First-principles data

* polar Pca2₁ phase of Hf0.25Zr0.75O2 with 3.12 cat.% Ba and compensating vacancies on 1.56% of O sites, stress-free, one quasi-random Zr24Hf7BaO63 cell: r²SCAN+rVV10 effective coordination number of Ba 7.0, mean bond length of Ba 2.601 Å, effective coordination number of Zr 6.6, mean bond length of Zr 2.143 Å, effective coordination number of Hf 6.7, mean bond length of Hf 2.132 Å
* polar Pca2₁ phase of HfO2 with 6.25 cat.% Ba and compensating vacancies on 3.12% of O sites, clamped to the polar phase's (111) plane at +2% biaxial strain, in its own lowest orientation, one quasi-random Hf30Ba2O62 cell: r²SCAN+rVV10 effective coordination number of Ba 7.3, mean bond length of Ba 2.638 Å, effective coordination number of Hf 6.4, mean bond length of Hf 2.128 Å, effective coordination number of O 3.2, mean bond length of O 2.131 Å
* Pbcn-phase HfO2 with Ba and W substituting 6.25% and 6.25% of the cations, respectively, stress-free, one quasi-random Hf28Ba2W2O64 cell: r²SCAN+rVV10 effective coordination number of Ba 6.8, mean bond length of Ba 2.540 Å, effective coordination number of Hf 5.8, mean bond length of Hf 2.086 Å, effective coordination number of W 5.4, mean bond length of W 1.905 Å
* Pca2₁ Hf0.5Zr0.5O2 with Ba on 3.12% and W on 3.12% of the cation sites, stress-free, one quasi-random Hf15Zr15BaWO64 cell: r²SCAN+rVV10 effective coordination number of Ba 6.9, mean bond length of Ba 2.488 Å, effective coordination number of Hf 6.6, mean bond length of Hf 2.132 Å, effective coordination number of Zr 6.6, mean bond length of Zr 2.142 Å
* polar orthorhombic (Pca21) Hf0.5Zr0.5O2 with Ba on 6.25% of the cation sites and compensating vacancies on 3.12% of the O sites, clamped to the polar phase's (111) plane at 0% biaxial strain, in its own lowest orientation, one quasi-random Hf15Zr15Ba2O62 cell: r²SCAN+rVV10 effective coordination number of Ba 6.8, mean bond length of Ba 2.607 Å, effective coordination number of Hf 6.6, mean bond length of Hf 2.126 Å, effective coordination number of Zr 6.4, mean bond length of Zr 2.138 Å
* non-polar orthorhombic (Pbcn) Hf0.5Zr0.5O2 with Ba on 6.25% of the cation sites and W on 6.25% of the cation sites, stress-free, one quasi-random Hf14Zr14Ba2W2O64 cell: r²SCAN+rVV10 effective coordination number of Ba 7.2, mean bond length of Ba 2.563 Å, effective coordination number of Hf 5.7, mean bond length of Hf 2.084 Å, effective coordination number of Zr 5.9, mean bond length of Zr 2.107 Å
* perovskite SrTiO3 with 4 Ba for Sr in 8 formula units, one quasi-random cell, (111) film at 0% biaxial strain, space group Cc: r²SCAN+rVV10 (remark: not checked against measurements; for one orientation of the dopants) effective coordination number of Ba 11.9, largest displacement of Ba from its ideal site 0.07 Å, mean bond length of Ti 1.955 Å, shortest bond of Ti 1.877 Å, effective coordination number of Ti 5.6, largest displacement of Ti from its ideal site 0.15 Å